An In atom (neighbours O at 2.07, 2.11, 2.16, 2.16 and 2.21 Å; nearest metal Ga at 2.99 Å; 7.29 Å from the defect) at an O vacancy holding one H (charge 0; as H on metal; the missing O was bonded to 1 In, 1 Ga and 1 Zn; nearest metals Ga at 1.7 Å, Zn at 1.9 Å, Zn at 2.9 Å, In at 3.1 Å and In at 3.6 Å) in amorphous InGaZnO4 of low density (5.24 g/cm³) was studied in LAK on r²SCAN geometries (remark: not checked against measurements; a learned potential made the glass; it may ionize in a larger cell; the isotropic part lacks core polarization), where its isotropic ¹¹⁵In hyperfine coupling equals 128 MHz, its principal ¹¹⁵In hyperfine value (smallest in size) equals 126 MHz, its principal ¹¹⁵In hyperfine value (middle in size) equals 128 MHz and its principal ¹¹⁵In hyperfine value (largest in size) equals 129 MHz.